Computed values

CoFe<sub>2</sub> [Fmmm], -1% equibiaxial strain in (001) by MEAM (force field) => energy difference ΔE with respect to the unstrained lattice 2.614 meV per atom, mean biaxial stress (tension positive) -3.712 GPa
epsilon-FeSi-type nickel monosilicide, -1% [001] uniaxial strain by PET-OMat-S (machine-learned potential) => energy difference ΔE with respect to the unstrained lattice 0.235 meV per atom, σ (uniaxial, tension positive) -0.791 GPa
MgTiS<sub>3</sub> [P1], shear strain of +0.75% between the [100] and [010] directions by PBEsol => energy difference ΔE with respect to the unstrained lattice 0.123 meV per atom, σ<sub>shear</sub> 0.200 GPa
K<sub>3</sub>NbO<sub>8</sub> [I-42m], +2% biaxial strain parallel to (110), zero out-of-plane strain by PET-OMAD-S (machine-learned potential) => energy difference ΔE with respect to the unstrained lattice 2.246 meV per atom, mean biaxial stress (tension positive) 1.151 GPa
wurtzite cuprous chloride, -1% [1-100] uniaxial strain by PET-OMat-S+D3(BJ) (machine-learned potential) => energy difference ΔE with respect to the unstrained lattice 0.136 meV per atom, σ (uniaxial, tension positive) -0.222 GPa
ordered InSb<sub>0.25</sub>As<sub>0.75</sub> [P-43m], +3% equibiaxial strain in (001) by PBE => energy difference ΔE with respect to the unstrained lattice 9.952 meV per atom, mean biaxial stress (tension positive) 1.712 GPa
BaZrSi<sub>3</sub>O<sub>9</sub> (barium zirconium silicate) [P-6c2], -4.5% biaxial strain parallel to (0001), zero out-of-plane strain by PET-MAD-S 1.6+D3(BJ) (machine-learned potential) => energy difference ΔE with respect to the unstrained lattice 47.89 meV per atom, mean biaxial stress (tension positive) -13.45 GPa
tetradymite-type Sb<sub>2</sub>SeTe<sub>2</sub>, +1.5% [11-20] uniaxial strain by PBE+D3(BJ) => energy difference ΔE with respect to the unstrained lattice 1.192 meV per atom, σ (uniaxial, tension positive) 0.859 GPa
ordered In<sub>0.2</sub>Ga<sub>0.8</sub>Sb [R3m], -2% equibiaxial strain in (0001) by PET-OMat-S (machine-learned potential) => energy difference ΔE with respect to the unstrained lattice 7.558 meV per atom, mean biaxial stress (tension positive) -2.008 GPa
ordered Zr<sub>0.5</sub>Ti<sub>0.5</sub>O<sub>2</sub> [Pmn2<sub>1</sub>], +1% equibiaxial strain in (001) by PBEsol => energy difference ΔE with respect to the unstrained lattice 0.998 meV per atom, mean biaxial stress (tension positive) 0.939 GPa
KBaZrNbO<sub>6</sub> [F-43m], +0.8% equibiaxial strain in (001) by SevenNet-0 (machine-learned potential) => energy difference ΔE with respect to the unstrained lattice 1.981 meV per atom, mean biaxial stress (tension positive) 2.707 GPa
Hf<sub>2</sub>Ni<sub>3</sub>Si<sub>4</sub> [Cmce], +2% equibiaxial strain in (001) by MACE-MPA-0 (machine-learned potential) => energy difference ΔE with respect to the unstrained lattice 10.31 meV per atom, mean biaxial stress (tension positive) 5.886 GPa